HSE12s gives a (100)-oriented surface of FeCoPt4Ni2 in I4/mmm, tetragonal (5.7 Å thick film) (remark: doubtful: it includes the strain energy of another functional's geometry) a surface energy σ of 1.69 J m⁻².

SevenNet-0 (machine-learned potential) predicts that a (100)-oriented surface of Pd8Cu2In in C2/m, monoclinic (13.2 Å thick film) has a surface energy σ of 1.54 J m⁻².

r²SCAN+SOC predicts that the (010) surface of TaMo in C2/m (9.0 Å film) (remark: doubtful: it includes the strain energy of another functional's geometry) has a surface energy σ of 2.89 J m⁻².

HSE06 gives the (101) surface of Zr4ZnGa in P4/mcc (4.1 Å film) (remark: doubtful: it includes the strain energy of another functional's geometry) a surface energy σ of 1.72 J m⁻².

r²SCAN+SOC predicts that a (11-20)-oriented surface of Hf2CSb in P63/mmc, hexagonal (5.1 Å thick film) (remark: doubtful: it includes the strain energy of another functional's geometry) has a surface energy σ of 1.84 J m⁻².

PBEsol gives the (100) surface of Y4SiSe3 in I4/mmm (14.3 Å film) a surface energy σ of 0.70 J m⁻².

PBEsol predicts that a (100)-oriented surface of Zr2AuGe2 in P4/mbm, tetragonal (3.4 Å thick film) has a surface energy σ of 1.62 J m⁻².

r²SCAN+D4 predicts that a (100)-oriented surface of MgCd2SSe2 in Cmc21, orthorhombic (12.6 Å thick film) (remark: doubtful: it includes the strain energy of another functional's geometry) has a surface energy σ of 0.44 J m⁻².

PBEsol gives the (10-10) surface of AuCu5 in P-62m (15.6 Å film) a surface energy σ of 1.71 J m⁻².

SCAN+rVV10 predicts that a (100)-oriented surface of NaLiZnO2 in C2/m, monoclinic (21.1 Å thick film) (remark: doubtful: it includes the strain energy of another functional's geometry) has a surface energy σ of 0.66 J m⁻².

LDA predicts that a (100)-oriented surface of MgNiP in P4/nmm, tetragonal (5.6 Å thick film) (remark: doubtful: it includes the strain energy of another functional's geometry) has a surface energy σ of 1.35 J m⁻².

PET-OMat-S (machine-learned potential) gives a (110)-oriented surface of Co3In2O8 in C2/m, monoclinic (14.8 Å thick film) a surface energy σ of 1.01 J m⁻².

r2SCAN predicts that a (010)-oriented surface of MgSnPAs in Cc, monoclinic (12.7 Å thick film) has a surface energy σ of 0.72 J m⁻².

r2SCAN predicts that a (100)-oriented surface of YPd2Si2 in I4/mmm, tetragonal (6.1 Å thick film) has a surface energy σ of 1.69 J m⁻².

r²SCAN+rVV10 predicts that a (110)-oriented surface of TiPdNiSn in F-43m, cubic (11.0 Å thick film) has a surface energy σ of 1.70 J m⁻².

LDA predicts that the (100) surface of Sc5Bi in Cmmm (6.7 Å film) (remark: doubtful: it includes the strain energy of another functional's geometry) has a surface energy σ of 1.30 J m⁻².

optB86b-vdW gives a (001)-oriented surface of TaNi in P4/nmm, tetragonal (17.3 Å thick film) (remark: doubtful: it includes the strain energy of another functional's geometry) a surface energy σ of 3.57 J m⁻².

HSE06 predicts that a (010)-oriented surface of Zn3Se2Te in Cc, monoclinic (6.1 Å thick film) has a surface energy σ of 0.32 J m⁻².

PET-OMAD-S (machine-learned potential) gives a (110)-oriented surface of ScAg8Zn2 in C2/m, monoclinic (4.0 Å thick film) a surface energy σ of 1.33 J m⁻².

HSE06 gives a (110)-oriented surface of Co5CuGa4 in P4/mmm, tetragonal (6.0 Å thick film) (remark: doubtful: it includes the strain energy of another functional's geometry) a surface energy σ of 0.79 J m⁻².

HSE06 gives a (100)-oriented surface of Y3Ag8 in C2/m, monoclinic (9.1 Å thick film) (remark: doubtful: it includes the strain energy of another functional's geometry) a surface energy σ of 1.06 J m⁻².

HSE06 gives a (010)-oriented surface of CsHgBrI2 in P21/m, monoclinic (6.7 Å thick film) a surface energy σ of 0.03 J m⁻².

r2SCAN gives a (111)-oriented surface of In3Sn in Pm-3m, cubic (5.4 Å thick film) a surface energy σ of 0.34 J m⁻².

HISS gives a (001)-oriented surface of LaCoGe2 in Cmcm, orthorhombic (6.3 Å thick film) (remark: doubtful: it includes the strain energy of another functional's geometry) a surface energy σ of 1.33 J m⁻².